r2SCAN meta-GGA predicts that Sr2Pd2Al in Immm has a mean imaginary relative permittivity ε″ due to interband transitions in the 800–2500 nm range of 36.7, an average C_abs/V of a small sphere in water (λ = 700–1350 nm) of 6.0 μm² per μm³ and an average C_abs/V of a small sphere in water (λ = 400–700 nm) of 34.8 μm² per μm³. r2SCAN meta-GGA predicts that LaAu3In2 in P63/mmc has a mean imaginary relative permittivity ε″ due to interband transitions in the 800–2500 nm range of 51.2, an average C_abs/V of a small sphere in water (λ = 700–1350 nm) of 3.2 μm² per μm³ and an average C_abs/V of a small sphere in water (λ = 400–700 nm) of 13.5 μm² per μm³. r2SCAN meta-GGA gives trigonal DyCu2P2 in P-3m1 a mean imaginary relative permittivity ε″ due to interband transitions in the 800–2500 nm range of 8.0, an average C_abs/V of a small sphere in water (λ = 700–1350 nm) of 14.3 μm² per μm³ and an average C_abs/V of a small sphere in water (λ = 400–700 nm) of 16.7 μm² per μm³. r2SCAN meta-GGA gives tetragonal Ca5Ni2In in I4/mcm a mean imaginary relative permittivity ε″ due to interband transitions in the 800–2500 nm range of 36.3, an average C_abs/V of a small sphere in water (λ = 700–1350 nm) of 6.1 μm² per μm³ and an average C_abs/V of a small sphere in water (λ = 400–700 nm) of 26.5 μm² per μm³. r2SCAN meta-GGA predicts that tetragonal TiMoRe2 in I4/mmm has a mean imaginary relative permittivity ε″ due to interband transitions in the 800–2500 nm range of 56.9, an average C_abs/V of a small sphere in water (λ = 700–1350 nm) of 2.9 μm² per μm³ and an average C_abs/V of a small sphere in water (λ = 400–700 nm) of 9.1 μm² per μm³. r2SCAN meta-GGA gives rhombohedral TiW5Re4 in R-3m a mean imaginary relative permittivity ε″ due to interband transitions in the 800–2500 nm range of 71.1, an average C_abs/V of a small sphere in water (λ = 700–1350 nm) of 3.8 μm² per μm³ and an average C_abs/V of a small sphere in water (λ = 400–700 nm) of 10.2 μm² per μm³. r2SCAN meta-GGA predicts that rhombohedral Ca5Sm2Rh in R-3m has a mean imaginary relative permittivity ε″ due to interband transitions in the 800–2500 nm range of 22.6, an average C_abs/V of a small sphere in water (λ = 700–1350 nm) of 8.1 μm² per μm³ and an average C_abs/V of a small sphere in water (λ = 400–700 nm) of 42.0 μm² per μm³. r2SCAN meta-GGA gives tetragonal indium monobismuthide (InBi) in I41md a mean imaginary relative permittivity ε″ due to interband transitions in the 800–2500 nm range of 55.0, an average C_abs/V of a small sphere in water (λ = 700–1350 nm) of 2.3 μm² per μm³ and an average C_abs/V of a small sphere in water (λ = 400–700 nm) of 8.2 μm² per μm³. r2SCAN+rVV10 gives monoclinic La4GeI5 in C2/m a mean imaginary relative permittivity ε″ due to interband transitions in the 800–2500 nm range of 7.1, an average C_abs/V of a small sphere in water (λ = 700–1350 nm) of 14.2 μm² per μm³ and an average C_abs/V of a small sphere in water (λ = 400–700 nm) of 12.5 μm² per μm³.